Computed values

formula, symmetry, system, functional, remark, result
a-Si3N4 with 4.3 NH2/nm² and 4.3 NH/nm², -, "etch step (*N)2SiF2 + H2O(g) → (*N)SiF2(OH) + *NH (H2O breaking the Si-N back bond; once the site has reacted with 1 HF; the site also has a dative bond to *NH), at the Si that starts bonded to F at 1.64, F at 1.68, N at 1.86, N at 1.96 and N at 1.97 Å, whose 1.96 Å bond breaks, 1.16 nm² cell", rev-vdW-DF2//r²SCAN+rVV10, "r2SCAN+rVV10 missed its lab check on barriers; a barrierless path may exist; a higher saddle may lie on the way; its edge-sharing tetrahedra may be unusually reactive; one patch of a glass that a learned potential made; one site of one small amorphous model; the saddle covers only a later part of the step; the surface is metastable, as it has a lower form", activation barrier (from the adsorbed state) 1.22 eV; transition-state energy (relative to the separated reactants) 0.53 eV
BN, F-43m, "Ti on B's site, charge +1, no free-carrier scattering", PBEsol (partly with r²SCAN force constants) + T-matrix and Boltzmann transport, "the same calculation in r2SCAN missed its lab check on dopants that give free carriers; the defect's scattering is probably a little low; from a small supercell, whose images affect the defect strongly", lattice thermal conductivity at 300 K (1e17 defects/cm³) 864 W/(m K); lattice thermal conductivity at 300 K (1e18 defects/cm³) 829 W/(m K); lattice thermal conductivity at 300 K (1e19 defects/cm³) 667 W/(m K); lattice thermal conductivity at 300 K (1e20 defects/cm³) 332 W/(m K); lattice thermal conductivity at 300 K (1e21 defects/cm³) 99.4 W/(m K)
low quartz (silicon dioxide), -, "interstitial silver atom, spin magnetic moments of 0 and 1 μB in charge states +1 and 0, respectively", HSE06, one charge is never the lowest (negative U), mass-weighted displacement ΔQ between the charge states (+1/0) 11.71 amu^½ Å; largest displacement of an atom between the charge states (+1/0) 0.95 Å
amorphous AlF3, -, "ligand transfer F* + AlCl(CH3)2 → Cl* + AlF(CH3)2, which hands Cl to a top Al atom (originally bonded to 5 F), surface area of 1.39 nm² per cell", ωB97M-V//r²SCAN+rVV10, r2SCAN+rVV10 missed its lab check on barriers; a higher saddle may lie on the way; a lower path may exist; one site of one small amorphous model; the barrier may be largely the molecule's release from another site, "activation barrier (from the adsorbed state) 0.94 eV; transition-state energy (relative to the separated reactants) -1.13 eV; reverse barrier (from the adsorbed products) 0.09 eV; overall barrier (largest rise from any state to a later one, desorption included) 2.14 eV"
TiN(001)/amorphous Al2O3/TiN(001) with an excess of 5.2 O atoms nm⁻², -, O atom (bonded to 2 Al at 1.83 to 1.89 Å and 1 La at 2.39 Å; bonded to the added La; 4.2 Å into the amorphous Al2O3 from the electrode's outer plane) at La on Al's site (3.6 Å into the amorphous Al2O3 from the electrode's outer plane) in a stack, PBEsol ΔSCF on r²SCAN geometries, "atoms' shifts narrowly missed their lab check; one small model of the interface; the stack has a lower, rebuilt form; includes a wider rearrangement of the stack; atoms move off their sites; the oxide's binding energies are probably too high", "core-level O 1s binding energy (from the Fermi level, calibrated to one measured line) 529.98 eV"
elementary step chain-C6* → CCCC* + C2* over Ru(10-15), -, chain-C6: a chain of bare carbon atoms, RPBE//rev-vdW-DF2, not checked against measurements, reaction energy (each species adsorbed separately) -0.79 eV
amorphous InGaZnO_x (In/Ga/Zn molar ratio 1/3/2), -, "O atom (bonded to 1 In, 1 Ga and 1 Zn; 3.40 Å from the defect) at interstitial H (charge -1; as a hydroxyl; nearest metals Zn at 2.4 Å, Zn at 2.5 Å, Ga at 2.5 Å, Zn at 2.8 Å and In at 3.1 Å)", r2SCAN, "such values missed their lab check; a learned potential made the glass; metals trap two of the electrons, and in HSE06 such forms are almost never as stable as charge +1; includes a lasting rearrangement of the glass", quadrupole coupling C_Q of ¹⁷O 5.50 MHz; field-gradient asymmetry η 0.14
monoclinic β-Ga2O3 (C2/m) with 2.78% of the O atoms replaced by H (1.6×10²¹ cm⁻³), -, "neutral dopant in a periodic supercell, site coordinated by 3 Ga (1 tetrahedral), undoped r2SCAN lattice parameters, C_s site symmetry, without SOC", LAK on r²SCAN geometries, "the same calculation in HSE06 missed its lab check; another form is close in energy, and other methods may prefer it; the Fermi level is uncertain", Fermi level above the valence band edge 4.499 eV; rise of the absorption edge 1.267 eV